Within PBEsol on r2SCAN geometries, dissolved Ag in MoP (P-6m2) (rich limits set by the pure elements or spontaneous vacancies, ignoring other compounds) (remark: the same calculation in r2SCAN missed its lab check) is found to have an equilibrium activation energy for diffusion by the P vacancy mechanism, relative to its most stable site (Mo-rich limit) of 3.42 eV and a Q (V_P mechanism, equilibrium, P-rich, from the most stable site) of 7.19 eV.